Within PW91, rock salt indium mononitride (001) (No. 225) (t_film = 7.1 Å) (remark: doubtful: it includes the strain energy of another functional's geometry) is found to have a surface energy of 0.74 J m-2.
Within DFT-PBEsol, RbBSe3 (001) (No. 14) (t_film = 5.9 Å) is found to have a surface energy of 0.26 J m-2.
HfPtBi (110) (No. 107) (t_film = 9.7 Å) was studied in DFT-PBE, where its surface energy equals 0.94 J m-2.
MgZn2O3 (010) (No. 44) (t_film = 14.7 Å) was studied in DFT-PBE, where its surface energy equals 0.91 J m-2.
TaNbAsP (010) (No. 44) (t_film = 5.1 Å) was studied in DFT-PBE, where its surface energy equals 2.52 J m-2.
Within EAM (force field), the (001) surface of Cu2Al3 (Immm) (6.9 Å film) is found to have a surface energy of 1.35 J m-2.
FeB-type YPt (010) (t_film = 9.0 Å) was studied in PET-OMat-S (machine-learned potential), where its surface energy equals 1.20 J m-2.
2H-gallium(III) antimonide (11-20) (t_film = 12.8 Å) was studied in SevenNet-0 (machine-learned potential), where its surface energy equals 0.33 J m-2.
CuPt-type InAlP2 (11-20) (t_film = 4.0 Å) was studied in DFT-PBE, where its surface energy equals 0.54 J m-2.
Within MACE-MPA-0 (machine-learned potential), HfWO4 (010) (No. 47) (t_film = 10.3 Å) is found to have a surface energy of 0.99 J m-2.
The (001) surface of karrooite (MgTi2O5) (Cmcm) (10.0 Å film) was studied in revTPSS (remark: doubtful: it includes the strain energy of another functional's geometry), where its surface energy equals 1.28 J m-2.
Within DFT-PBE, rock salt strontium monoxide (001) (t_film = 10.4 Å) is found to have a surface energy of 0.50 J m-2.
VTaC2 (11-20) (No. 166) (t_film = 4.6 Å) was studied in DFT-PBE, where its surface energy equals 3.27 J m-2.
ZrLiSiAs (100) (No. 129) (t_film = 5.4 Å) was studied in DFT-PBE (remark: doubtful: it includes the strain energy of another functional's geometry), where its surface energy equals 1.74 J m-2.
TiGeO4 (010) (No. 65) (t_film = 6.5 Å) was studied in LAK (remark: doubtful: it includes the strain energy of another functional's geometry), where its surface energy equals 0.93 J m-2.
Within DFT (r2SCAN), the (010) surface of HfSnO4 (P21/c) (4.8 Å film) is found to have a surface energy of 1.49 J m-2.
Within DFT (LDA), the (001) surface of WMo2 (Fmmm) (20.0 Å film) is found to have a surface energy of 3.36 J m-2.
TiNbSi4 (110) (No. 22) (t_film = 8.3 Å) was studied in DFT (r2SCAN), where its surface energy equals 2.49 J m-2.
The (10-11) surface of PtTe (R-3m) (6.8 Å film) was studied in PET-MAD-S 1.6 (machine-learned potential), where its surface energy equals 0.56 J m-2.
Within DFT-PBEsol, Co4Pd3 (100) (No. 12) (t_film = 15.6 Å) is found to have a surface energy of 2.28 J m-2.
NaSnP (11-20) (No. 186) (t_film = 5.9 Å) was studied in DFT-PBEsol (remark: doubtful: it includes the strain energy of another functional's geometry), where its surface energy equals 0.60 J m-2.
Within PET-OMat-S (machine-learned potential), RbKCl2 (110) (No. 123) (t_film = 16.4 Å) is found to have a surface energy of 0.10 J m-2.
Within PET-MAD-S 1.6 (machine-learned potential), YLuO3 (11-20) (No. 194) (t_film = 3.6 Å) is found to have a surface energy of 1.21 J m-2.
Within RPBE, WMo2Si6 (001) (No. 21) (t_film = 6.6 Å) (remark: doubtful: it includes the strain energy of another functional's geometry) is found to have a surface energy of 1.87 J m-2.
Within DFT-PBEsol, the (110) surface of CuSn4 (Ccce) (8.3 Å film) is found to have a surface energy of 0.53 J m-2.
B2NP (11-20) (No. 160) (t_film = 8.7 Å) was studied in DFT-PBEsol, where its surface energy equals 0.61 J m-2.
gold sesquioxide (010) (No. 43) (t_film = 12.8 Å) was studied in DFT (r2SCAN), where its surface energy equals 1.42 J m-2.
The (001) surface of bcc Fe (Im-3m) (9.8 Å film) was studied in DFT-PBEsol, where its surface energy equals 3.04 J m-2. Measurements on Fe (Im-3m) find a mean surface energy of 1.95 J/m².
Within PET-OMat-S (machine-learned potential), CdHgSSe (11-20) (No. 160) (t_film = 8.5 Å) is found to have a surface energy of 0.20 J m-2.
monoclinic lanthanum orthotantalate (001) (t_film = 7.6 Å) was studied in DFT-PBEsol, where its surface energy equals 0.92 J m-2.
The (100) surface of MgCdF4 (Cmmm) (3.5 Å film) was studied in DFT (LDA) (remark: doubtful: it includes the strain energy of another functional's geometry), where its surface energy equals 0.99 J m-2.
Within PET-MAD-S 1.6 (machine-learned potential), Cs2KRbS6 (010) (No. 8) (t_film = 7.6 Å) is found to have a surface energy of 0.25 J m-2.